Computed values

With SevenNet-0 (machine-learned potential), we obtain for monoclinic Hf10NiPd [C2/m] (remark: doubtful: it relaxed to a cell whose proportions differ from the given one's by over 8%) a formation energy from the elements of -0.18 eV atom⁻¹.
With LAK, we obtain for cubic tin(IV) sulfide (SnS2) [Fd-3m] a formation energy from the elements of -0.52 eV atom⁻¹. In experiments on SnS2 (P-3m1), the formation enthalpy is -167 kJ/mol, or -0.577 eV/atom (298 K).